Simulation summary

crystal	symmetry	system	functional	result
SrTi$_{2}$HfO$_{6}$	R32	-	SevenNet-0 (machine-learned potential)	volume per atom 11.8 Å^3/atom
PbPd$_{3}$Se$_{4}$	Pmmm	-	DFT-LDA	ΔH$_{f}$ -0.18 eV per atom
Sc$_{2}$TlBi$_{3}$	P-6m2	-	r2SCAN+rVV10	electronic DOS in a window of about ±0.2 eV centered on the Fermi energy 0.667 states/eV per atom
TaNbO5	P2/m	at 20 GPa	DFT (PBEsol)	volume per atom 11.2 Å^3/atom
NiRh$_{4}$Al$_{5}$	P4/m	-	PET-OMat-S (machine-learned potential)	ΔH$_{f}$ -0.98 eV per atom
Sr$_{2}$BiTaO$_{6}$	I4/m	-	DFT-LDA	lowest ω$_{opt}$(Γ) (< 0 if imaginary) -129.8 cm^-1
YScAlN3	Cm	-	r2SCAN meta-GGA	ΔH$_{f}$ -1.72 eV per atom
PtMoSeTe$_{3}$	-	sheet	r2SCAN meta-GGA	mean nearest-neighbour distance 2.626 Å; vertical distance between the top and bottom atoms 3.662 Å; a-axis lattice constant 3.573 Å; unit-cell edge length b 6.227 Å; mean Pt-site bond distance (CN = 6) 2.740 Å